Q: What does GGA-PBE give for neutral V(Rb) in cubic Br6CsRbTe in F-43m, no. 216 (36-atom cell)?
A: The calculated widest gap near the Fermi level is 2.058 eV and the calculated gap between filled and empty levels is 0.000 eV.

Q: What does HSE06+D3(BJ) give for neutral Te(Se) in trigonal ordered MgS0.5Se0.25Te0.25 in P3m1, no. 156 (32-atom cell)?
A: The calculated widest gap near the Fermi level is 2.220 eV and the calculated gap between filled and empty levels is 2.220 eV.

Task: estimate the HSE03 result for Sb(Ti) in cubic RbKTiCl6 (rubidium potassium titanium chloride) in F-43m, no. 216 (1 in 4).
Answer: calculated widest gap near the Fermi level 1.679 eV, calculated gap between filled and empty levels 0.732 eV, net spin moment of the cell 1 μB and largest spin moment on one atom 0.223 μB

Task: estimate the PW91 result for S(P) in zinc-blende AlP in F-43m, no. 216 (1 in 16).
Answer: calculated widest gap near the Fermi level 1.520 eV and calculated gap between filled and empty levels 0.000 eV
In the lab, undoped AlP (zincblende, F-43m) shows a band gap of 2.49 eV (0 K, indirect).

Task: estimate the BLYP+D3 result for neutral V(O) (site 1 of 3) in beta-K2SO4-type Ba2O4Si (28-atom cell).
Answer: calculated widest gap near the Fermi level 2.428 eV and calculated gap between filled and empty levels 2.428 eV

Q: What does r²SCAN+rVV10 give for neutral V(Mg) in rock-salt MgO (32-atom cell)?
A: The calculated widest gap near the Fermi level is 5.771 eV and the calculated gap between filled and empty levels is 0.000 eV.
In the lab, undoped MgO (Fm-3m) shows a band gap of 7.7 eV (direct, optical).

Q: What does GGA-PBEsol give for neutral H(i) in tetragonal CuLaOS in P4/nmm, no. 129 (under +1% of biaxial strain in the (001) plane, 32-atom cell)?
A: The calculated widest gap near the Fermi level is 1.415 eV and the calculated gap between filled and empty levels is 0.000 eV.
In the lab, undoped CuLaOS (tetragonal, P4/nmm) shows a band gap of 3.14 eV (direct).

Task: estimate the GGA-PBEsol result for Sb(Ge) in orthorhombic ordered Si0.5Ge0.5O2 in Cmmm, no. 65 (1 in 4).
Answer: calculated widest gap near the Fermi level 1.302 eV and calculated gap between filled and empty levels 0.000 eV